DFT results

Crystal & Space group & Method & Remark & Result \\
\hline
monoclinic HfS$_{6}$Zr$_{3}$ & C2/m, #12 & DFT-PBEsol & - & softest optical mode frequency at q = 0 (negative if unstable) 99.05 cm^-1 \\
monoclinic IrSi$_{2}$Y$_{2}$ & C2/m, #12 & DFT-PBEsol & - & softest optical mode frequency at q = 0 (negative if unstable) 85.08 cm^-1 \\
trigonal Pb$_{6}$STe$_{5}$ & P-3m1, #164 & DFT-PBEsol & - & softest optical mode frequency at q = 0 (negative if unstable) 25.85 cm^-1 \\
Ti2IrO5 & C2/m & DFT-PBEsol & doubtful & softest optical mode frequency at q = 0 (negative if unstable) -71.46 cm^-1 \\
hexagonal InSbSn & P6$_{3}$mc, #186 & PET-MAD-S 1.6 (machine-learned potential) & - & softest optical mode frequency at q = 0 (negative if unstable) 43.06 cm^-1 \\
orthorhombic Ba$_{2}$CaS$_{3}$ & Immm, #71 & DFT-PBEsol & - & softest optical mode frequency at q = 0 (negative if unstable) 73.50 cm^-1; mean electronic dielectric constant ε$_{∞}$ 5.117; directionally averaged long-wavelength refractive index 2.262 \\
rhombohedral Ca$_{2}$CuMg$_{2}$ & R-3m, #166 & DFT-PBEsol & - & softest optical mode frequency at q = 0 (negative if unstable) 79.21 cm^-1 \\
rhombohedral C$_{3}$NTi$_{2}$Zr$_{2}$ & R-3m, #166 & PET-OMAD-S (machine-learned potential) & - & softest optical mode frequency at q = 0 (negative if unstable) 144.4 cm^-1 \\
tetragonal AlCuPt$_{2}$ & I4/mmm, #139 & DFT-PBEsol & - & softest optical mode frequency at q = 0 (negative if unstable) 95.72 cm^-1 \\
orthorhombic MoNi$_{5}$ & Cmmm, #65 & DFT-PBEsol & - & softest optical mode frequency at q = 0 (negative if unstable) 172.4 cm^-1 \\
CsAgSnCl6 & P312 & DFT-PBEsol & - & softest optical mode frequency at q = 0 (negative if unstable) 21.13 cm^-1 \\
rhombohedral Cd$_{2}$S$_{2}$Te$_{3}$Zn$_{3}$ & R3m, #160 & DFT-PBEsol & - & softest optical mode frequency at q = 0 (negative if unstable) 24.48 cm^-1 \\
orthorhombic Ag$_{2}$GeHgS$_{2}$Se$_{2}$ & Fmm2, #42 & PET-MAD-S 1.6 (machine-learned potential) & - & softest optical mode frequency at q = 0 (negative if unstable) 15.12 cm^-1 \\
chalcopyrite BeGeN$_{2}$ & - & DFT-PBEsol & - & softest optical mode frequency at q = 0 (negative if unstable) 256.0 cm^-1 \\
tetragonal GeTiV & I4/mmm, #139 & DFT-PBEsol & - & softest optical mode frequency at q = 0 (negative if unstable) 132.5 cm^-1 \\
orthorhombic In$_{6}$YZr$_{5}$ & Immm, #71 & DFT-PBEsol & - & softest optical mode frequency at q = 0 (negative if unstable) 59.79 cm^-1 \\
orthorhombic Hg$_{3}$Te$_{5}$Zn$_{2}$ & Imm2, #44 & PET-OMAD-S (machine-learned potential) & - & softest optical mode frequency at q = 0 (negative if unstable) 13.92 cm^-1 \\
hexagonal IrNi$_{2}$Zn$_{3}$Zr$_{3}$ & P-62m, #189 & DFT-PBEsol & - & softest optical mode frequency at q = 0 (negative if unstable) 99.93 cm^-1 \\
W2Al & P-3m1 & DFT-PBEsol & - & softest optical mode frequency at q = 0 (negative if unstable) 151.6 cm^-1 \\
CaPdCuGa & R3m & DFT-PBEsol & - & softest optical mode frequency at q = 0 (negative if unstable) 82.96 cm^-1 \\
tetragonal Pd$_{5}$V$_{4}$ & I4/mmm, #139 & DFT-PBEsol & - & softest optical mode frequency at q = 0 (negative if unstable) 93.38 cm^-1 \\
Sr2ScO3Cl & P4/nmm & DFT-PBEsol & - & softest optical mode frequency at q = 0 (negative if unstable) 50.24 cm^-1; mean electronic dielectric constant ε$_{∞}$ 3.923; directionally averaged long-wavelength refractive index 1.981; birefringence (n$_{e}$ − n$_{o}$) -0.011 \\
monoclinic Pt$_{3}$Sn$_{4}$ & C2/m, #12 & PET-OMat-S (machine-learned potential) & - & softest optical mode frequency at q = 0 (negative if unstable) 34.97 cm^-1 \\
tetragonal Ag$_{3}$La$_{5}$ & P4/mmm, #123 & MACE-MPA-0 (machine-learned potential) & - & softest optical mode frequency at q = 0 (negative if unstable) 29.27 cm^-1 \\